crystal  case  functional  remark  ¹⁷O quadrupole coupling C_Q (eQV_zz/h) [MHz]
amorphous InGaZnO4 (a-InGaZnO4)  O atom (bonded to 1 In and 3 Zn at 1.90 to 2.26 Å), quenched sample no. 3, free of defects  r2SCAN with semicore states  such values missed their lab check; a learned potential made the glass  2.55